Calculated properties

4H-SiC, nearest-neighbor B_Si–B_C pair, 4H polytype, charge -1, spin 1/2, on the hexagonal site of Si and the quasi-cubic site of C, about Cs symmetry, nucleus: C with 1 B at 1.70 Å and 3 Si at 1.89 to 1.91 Å, 2.94 Å from the atom with the most spin by r²SCAN on HSE06 geometries (remark: in a test radical the isotropic part was over 25% off the all-electron value) → isotropic ¹³C hyperfine coupling constant 16.2 MHz, b(¹³C) (where A∥ = a + 2b) 4.60 MHz
C (space group No. 227), Ti_C, charge -1, spin 1/2, about D2d symmetry, nucleus: C with 3 C at 1.49 Å and 1 Ti at 1.85 Å, 1.85 Å from the atom with the most spin, mean of 4 alike by DD-PBE0 on HSE06 geometries → isotropic ¹³C hyperfine coupling constant -11.3 MHz, b(¹³C) (where A∥ = a + 2b) 0.79 MHz, site spin magnetisation (Voronoi-cell integration) 0.015 electrons
α-Al2O3 (space group R-3c), C on O's site next to a vacancy of O, charge -1, spin 1/2, about C1 symmetry, nucleus: C with 4 Al at 1.85 to 1.91 Å, part of the defect, 4.03 Å from the atom with the most spin by HSE06 → isotropic ¹³C hyperfine coupling constant 46.4 MHz, b(¹³C) (where A∥ = a + 2b) 18.8 MHz, site spin magnetisation (Voronoi-cell integration) 0.192 electrons, s-projected spin magnetization within the atom's PAW sphere 0.010 electrons, integrated p spin density inside the atomic PAW sphere 0.107 electrons